First-principles data

[r²SCAN, against HSE06's band edges] Sr6Si2O [P21/c], interstitial Mg: donor CTL below the CB minimum = 0.20 eV, acceptor energy level EA measured from the top of the valence band = 0.37 eV, distance of the deepest charge transition level from the closer band edge = 0.20 eV